Q: What does r²SCAN+rVV10 give for the reaction SiH(NMe2)3 → SiH(NMe2)2* + NMe2* (dissociative adsorption) on clean Ge(100)-p(2×2) with buckled dimers (1.28 nm² supercell) (remark: this method missed its lab check on barriers; a higher saddle may lie on the way)?
A: The activation barrier (from the adsorbed state) is 0.99 eV, the transition-state energy (relative to the separated reactants) is -0.59 eV, the reverse barrier is 0.71 eV and the overall barrier (largest rise from any state to a later one) is 0.99 eV.

Q: What does RPBE//rev-vdW-DF2 give for SiCl<sub>4</sub> on CoSi(100) (Co/Si termination) precovered by N,N′-diisopropylacetamidinate at 1.3 per nm² (1.56 nm² cell, iPr-amd: N,N'-diisopropylacetamidinate) (remark: the same calculation in rev-vdW-DF2 missed its lab check on clean surfaces; the clean surface's cell may differ in width)?
A: The change in adsorption energy from the clean surface (positive if weaker) is 0.97 eV.

Q: What does LDA on PBEsol geometries give for fluorine atoms randomly occupying tungsten lattice sites in W (#229) (concentration of 12.0 per 100 host sites) (remark: the lattice partly rebuilt itself on relaxing)?
A: The density of states at the Fermi level is 0.54 states/(eV atom).

Task: estimate the r²SCAN molecular dynamics result for one impact of a neutral 25 eV H atom on amorphous SiO<sub>2</sub> with Si-CH<sub>3</sub> at a density of 4.1 nm⁻² (along the normal, aimed 0.1 Å from the highest Si atom, closest distance of the line 1.28 Å to H 1.7 Å above the top and 1.40 Å to C 0.8 Å above the top, with the slab at 0 K, depths taken from the host's highest atom, positive beneath, negative above) (remark: the pseudopotentials make the closest collision's repulsion too low; one trajectory, not a mean; a learned potential made the glass).
Answer: gain in potential energy (at 5.8 fs) 12.42 eV, gain in potential energy (at 6.4 fs) 23.45 eV, gain in potential energy (at 7.5 fs) 4.63 eV, gain in potential energy (at 8.5 fs) 1.24 eV, gain in potential energy (at 10.5 fs) 0.65 eV and gain in potential energy (at 11.5 fs) 0.91 eV

Q: What does r²SCAN + one-dimensional multiphonon theory with HSE06 coupling give for a pair made of a carbon vacancy and a substitutional nitrogen impurity at the carbon site in 4H-SiC (#186) (h and k C sites, moment 0 μB for q = +1 and 1 μB for q = 0, metastable structure for q = +1) (remark: from an extrapolated curve; other routes probably dominate; such values missed their lab check badly, and real capture can be far faster)?
A: The direct multiphonon capture cross-section at 300 K (electron capture at charge +1) is 1.6e-18 cm² and the direct multiphonon capture cross-section at 300 K (hole capture at charge 0) is 3.2e-17 cm².

Q: What does r²SCAN+rVV10 give for a vacuum-separated HfO<sub>2</sub> (010) slab containing 6 cation planes and constructed from the nonpolar orthorhombic structure (space group Pbcn) (indices for (a, b, c) = (4.9, 5.7, 5.2) Å, 2 H<sub>2</sub>O(ads) per 25 Å² on each side) (remark: not checked against measurements; it may have no barrier to the lower form; sensitive to the arrangement of H; only metastable)?
A: The mean bond length of O bound to 2 cations (at the face with the higher vacuum level) is 2.00 Å, the mean Bader charge of O bound to 2 cations (at the face with the higher vacuum level) is -1.29 e, the mean bond length of O bound to 3 cations (at the face with the higher vacuum level) is 2.10 Å, the mean Bader charge of O bound to 3 cations (at the face with the higher vacuum level) is -1.34 e, the mean bond length of OH bound to 1 cation (at the face with the higher vacuum level) is 2.07 Å and the mean Bader charge of OH bound to 1 cation (at the face with the higher vacuum level) is -0.68 e.

Q: What does LAK ΔSCF on r²SCAN geometries give for an In atom (with a share of the trapped electrons; neighbours O at 2.11, 2.13, 2.14 and 2.39 Å; nearest metal Ga at 3.00 Å; 1.9 Å from the defect) at an O vacancy (charge 0; the missing O was bonded to 2 In and 2 Ga; nearest metals In at 1.9 Å, Ga at 2.1 Å, Ga at 2.2 Å, In at 2.4 Å and Zn at 2.9 Å) in amorphous In-Ga-Zn oxide (In:Ga:Zn = 2:1:2) (remark: not checked against measurements; a learned potential made the glass; it may ionize in a larger cell)?
A: The core-level In 3d binding-energy shift (relative to its element's mean in the defect-free film) is -0.95 eV.

Task: estimate the r²SCAN+rVV10 result for O-vacancy defect near the interface between SiO<sub>2</sub> and GaN(1-100) (0.7 Å into the amorphous SiO2 from interface 1, total charge 0, reaction: the O vacancy + H2 → 2 H on its cations) (remark: one path at one site in one model; an end point may not be fully relaxed; more than one step, with one saddle converged; not checked against measurements).
Answer: energy of the transition state relative to the neutral site alone and H2 in the gas 1.86 eV

Task: estimate the transition-state theory with Eckart tunneling on CCSD(T)//ωB97X-D3(BJ) result for the reaction of TiBr<sub>3</sub>I with HI to form TiBr<sub>2</sub>I<sub>2</sub> and HBr in the gas phase (remark: the same calculation in ωB97M-V missed its lab check on rates; its basis overbinds saddles with such heavy atoms, so the barrier is probably too low).
Answer: log10 of the rate constant in cm³ molecule⁻¹ s⁻¹ (100 °C, high-pressure limit) -22.2, log10 of the rate constant in cm³ molecule⁻¹ s⁻¹ (200 °C, high-pressure limit) -20.2, log10 of the rate constant in cm³ molecule⁻¹ s⁻¹ (300 °C, high-pressure limit) -18.9 and log10 of the rate constant in cm³ molecule⁻¹ s⁻¹ (400 °C, high-pressure limit) -17.9

Q: What does LAK on r²SCAN geometries give for a Zn atom (neighbours O at 1.83, 1.85 and 2.40 Å; nearest metal In at 2.80 Å; 2.42 Å from the defect) at an O vacancy holding one H (charge 0; as H on metal; the missing O was bonded to 2 In and 1 Zn; nearest metals In at 1.6 Å, Zn at 2.4 Å, In at 2.4 Å, Ga at 3.0 Å and In at 3.7 Å) in a-InGaZnO<sub>4</sub> (low density, 4.75 g/cc) (remark: not checked against measurements; a learned potential made the glass; it may ionize in a larger cell; the isotropic part lacks core polarization; this form is never the stable one in HSE06)?
A: The isotropic ⁶⁷Zn hyperfine coupling is 122 MHz, the principal ⁶⁷Zn hyperfine value (smallest in size) is 109 MHz, the principal ⁶⁷Zn hyperfine value (middle in size) is 117 MHz and the principal ⁶⁷Zn hyperfine value (largest in size) is 141 MHz.

Task: estimate the r2SCAN result for a single S atom inserted into amorphous TaN (single supercell, lowest-energy position, d(Ta) = 2.37, 2.43, 2.46, 2.67 Å) (remark: a most stable site has a host atom moved to another place, and a lower one may have been missed; a learned potential made the glass).
Answer: vibrational frequency of S in the fixed host (lowest of three modes) 238 cm⁻¹, vibrational frequency of S in the fixed host (middle of three modes) 310 cm⁻¹ and vibrational frequency of S in the fixed host (highest of three modes) 428 cm⁻¹

Q: What does PBE0-D3(BJ)//ωB97X-D3(BJ) give for the product complex of the gas-phase protolysis Ru(Me-amd)2(CO)2 + HCl → Ru(Me-amd)Cl(CO)2 + HMe-amd (singlet; HMe-amd: N,N'-dimethylacetamidine, Me-amd: N,N'-dimethylacetamidinate) (remark: not checked against measurements)?
A: The enthalpy at 298 K relative to the separated reactants is -123.2 kJ/mol.